First-principles data

Compound; Case; Method; Remark; Result
the reaction (Cp)* → cyclo[CCHCHCHCH]* + H* on Si-terminated HfSi(210) (axes b < c < a); -; harmonic transition-state theory on r²SCAN+rVV10//rev-vdW-DF2; the same calculation in rev-vdW-DF2 missed its lab check on barriers; "base-10 logarithm of the forward reaction rate constant in s⁻¹ at 200 °C -1.5; base-10 logarithm of the forward reaction rate constant in s⁻¹ at 300 °C 1.0; base-10 logarithm of the forward reaction rate constant in s⁻¹ at 400 °C 2.7; base-10 logarithm of the per-site reverse rate constant in s⁻¹ at 300 °C and unit coverages 0.4"
NH3(a) + Cl(a) → NH2(a) + HCl(a) on Mo5Si3(110) (Si-terminated); -; harmonic transition-state theory on rev-vdW-DF2; this method missed its lab check on barriers; "log10 of the forward rate coefficient in s⁻¹ per surface site at 200 °C, for unit coverages of the reactants -2.2; log10 of the forward rate coefficient in s⁻¹ per surface site at 300 °C, for unit coverages of the reactants 0.3; log10 of the forward rate coefficient in s⁻¹ per surface site at 400 °C, for unit coverages of the reactants 2.2; base-10 logarithm of the per-site reverse rate constant in s⁻¹ at 300 °C and unit coverages 7.8"
reaction Ir(C2H4)2(acac)* → Ir(CH3C(O)CC(CH3)O)(C2H4)2* + H* on Ir(111) precovered with 2.5 acac per nm²; 1.61 nm² cell, acac: acetylacetonate; harmonic transition-state theory on r²SCAN+rVV10//rev-vdW-DF2; "the same calculation in rev-vdW-DF2 missed its lab check on clean surfaces' barriers; the barrier may be far too high, as the path may not begin at the reactant's lowest pose; may be too fast, as any rise to the separated fragments isn't counted"; "base-10 logarithm of the forward reaction rate constant in s⁻¹ at 200 °C 3.1; base-10 logarithm of the forward reaction rate constant in s⁻¹ at 300 °C 4.1; base-10 logarithm of the forward reaction rate constant in s⁻¹ at 400 °C 4.8"
splitting of SiClN(CH3)2* into N(CH3)2* and SiCl* on the scandium/silicon-terminated (010) face of ScSi (c the shortest axis, b the longest); -; harmonic transition-state theory on optB88-vdW//rev-vdW-DF2; "the same calculation in rev-vdW-DF2 missed its lab check on barriers; further bonds break past the saddle"; "base-10 logarithm of the forward reaction rate constant in s⁻¹ at 200 °C 6.9; base-10 logarithm of the forward reaction rate constant in s⁻¹ at 300 °C 8.0; base-10 logarithm of the forward reaction rate constant in s⁻¹ at 400 °C 8.7"
SiH3N(CH3)2* → N(CH3)2* + SiH3* on tetragonal WSi2(112) (Si-terminated) with 14.5 F/nm² preadsorbed; 1.24 nm² of surface per periodic cell; harmonic transition-state theory on rev-vdW-DF2; "this method missed its lab check on clean surfaces' barriers; the surface itself rearranges; the layer rearranges into a higher form than its reference, and a lower one may exist; the layer has a lower arrangement that the search missed; the barrier may be too high, as the path starts above the reactants' lowest state; may include a further rebuilding of the surface; may be too fast, as any rise to the separated fragments isn't counted"; "base-10 logarithm of the forward reaction rate constant in s⁻¹ at 200 °C -15.9; base-10 logarithm of the forward reaction rate constant in s⁻¹ at 300 °C -10.7; base-10 logarithm of the forward reaction rate constant in s⁻¹ at 400 °C -7.1"
the reaction Ru(Me-amd)2(CO)2* + O* → Ru(Me-amd)2(CO)* + CO2* on Ru(0001); Me-amd: N,N'-dimethylacetamidinate; harmonic transition-state theory on r²SCAN+rVV10//rev-vdW-DF2; "the same calculation in rev-vdW-DF2 missed its lab check on barriers; the saddle is only one stage's, and another may be higher; a lower path, on which other bonds change too, may exist; the barrier may be far too high, as the path may not begin at the reactant's lowest pose; DFT didn't follow the whole path"; "log10 of the forward rate coefficient in s⁻¹ per surface site at 200 °C, for unit coverages of the reactants -12.3; log10 of the forward rate coefficient in s⁻¹ per surface site at 300 °C, for unit coverages of the reactants -7.8; log10 of the forward rate coefficient in s⁻¹ per surface site at 400 °C, for unit coverages of the reactants -4.6; base-10 logarithm of the per-site reverse rate constant in s⁻¹ at 300 °C and unit coverages 3.3"
the reaction Al(CH3CH(CH2)CH3)2F* → Al(CH3CH(CH2)CH3)F* + CH3CH(CH2)CH3* on Al-terminated D023-ZrAl3(110); -; harmonic transition-state theory on optB88-vdW//rev-vdW-DF2; the same calculation in rev-vdW-DF2 missed its lab check on barriers; "base-10 logarithm of the forward reaction rate constant in s⁻¹ at 200 °C 12.3; base-10 logarithm of the forward reaction rate constant in s⁻¹ at 300 °C 12.3; base-10 logarithm of the forward reaction rate constant in s⁻¹ at 400 °C 12.3; base-10 logarithm of the per-site reverse rate constant in s⁻¹ at 300 °C and unit coverages 10.3; log10 of the reaction probability per gas-surface collision at 300 °C 0.0"
CCCHCHCC* → CHCHCC* + C2* on Si/Ti-terminated Ti5Si3(0001); -; harmonic transition-state theory on optB88-vdW//rev-vdW-DF2; "the same calculation in rev-vdW-DF2 missed its lab check on barriers; the program warned about an electronic state"; "base-10 logarithm of the forward reaction rate constant in s⁻¹ at 200 °C 1.5; base-10 logarithm of the forward reaction rate constant in s⁻¹ at 300 °C 3.5; base-10 logarithm of the forward reaction rate constant in s⁻¹ at 400 °C 5.0"
dissociation of one CH3CH(CH2)CH3 ligand from adsorbed Al(CH3CH(CH2)CH3)3, giving Al(CH3CH(CH2)CH3)2* and CH3CH(CH2)CH3*, on Al/Ni-terminated NiAl(110) at a Cl precoverage of 6.1 nm⁻²; 1.64 nm² of surface per periodic cell; harmonic transition-state theory on r²SCAN+rVV10//rev-vdW-DF2; "the same calculation in rev-vdW-DF2 missed its lab check on clean surfaces' barriers; the layer rearranges into a higher form than its reference, and a lower one may exist; an adsorbed state may be short-lived; it may split as it lands; the saddle has no imaginary mode on a rigid slab; the search may have missed a lower arrangement of the layer; the saddle is mainly another motion than the bond's breaking; may be too fast, as any rise to the separated fragments isn't counted"; "base-10 logarithm of the forward reaction rate constant in s⁻¹ at 200 °C 8.7; base-10 logarithm of the forward reaction rate constant in s⁻¹ at 300 °C 9.2; base-10 logarithm of the forward reaction rate constant in s⁻¹ at 400 °C 9.6"
SiH3Cl* → SiH2Cl* + H* on Co/Si-terminated CoSi(100) with 3.4 preadsorbed CO per nm²; 1.17 nm² of surface per periodic cell; harmonic transition-state theory on rev-vdW-DF2; "this method missed its lab check on clean surfaces' barriers; it may split as it lands"; "base-10 logarithm of the forward reaction rate constant in s⁻¹ at 200 °C 10.4; base-10 logarithm of the forward reaction rate constant in s⁻¹ at 300 °C 10.9; base-10 logarithm of the forward reaction rate constant in s⁻¹ at 400 °C 11.3"
EtCp ligand loss, Al(CH3CH(CH2)CH3)2(EtCp)* → Al(CH3CH(CH2)CH3)2* + EtCp*, on the Al/Ru-terminated RuAl(110) surface; -; harmonic transition-state theory on RPBE//rev-vdW-DF2; an adsorbate's ring lies on the surface, and has nearly left its metal; "base-10 logarithm of the forward reaction rate constant in s⁻¹ at 200 °C 12.7; base-10 logarithm of the forward reaction rate constant in s⁻¹ at 300 °C 12.9; base-10 logarithm of the forward reaction rate constant in s⁻¹ at 400 °C 13.1"
CH3CH2I* decomposition to C2H5* and I* on the (110) face of molybdenum carrying 2.3 acetylacetonate groups per square nanometer; 1.75 nm² cell, acac: acetylacetonate; harmonic transition-state theory on optB88-vdW//rev-vdW-DF2; "the same calculation in rev-vdW-DF2 missed its lab check on clean surfaces' barriers; the layer has a lower arrangement that the search missed"; "base-10 logarithm of the forward reaction rate constant in s⁻¹ at 200 °C 6.0; base-10 logarithm of the forward reaction rate constant in s⁻¹ at 300 °C 7.2; base-10 logarithm of the forward reaction rate constant in s⁻¹ at 400 °C 8.1"